First-principles data

formula; symmetry; system; method; ionization potential [eV]
aluminum nitride; -; sheet; DFT-LDA; 5.6
(11-20)-oriented BeGeAs2 surface; R3m, no. 160; film thickness 7.7 Å; GGA-PBE; 5.0
(11-20)-oriented CdZnSe2 surface; R3m, no. 160; film thickness 8.3 Å; HSE06@PBE; 6.3
SnSiO4; I41/amd; (110) surface, 4.6 Å film; HSE06@PBE; 9.2
(110)-oriented cubic boron nitride surface; -; film thickness 11.5 Å; r2SCAN meta-GGA; 6.9
(11-20)-oriented ScHgGaO4 surface; R3m, no. 160; film thickness 5.0 Å; DFT-LDA; 7.1
silicon dioxide; -; (100) film, thickness ≈ 13 Å, S substituted for the outermost O; HSE06@PBE; 4.9
InGaS3; R3c; (11-20) surface, 6.4 Å film; HSE06@PBE; 6.9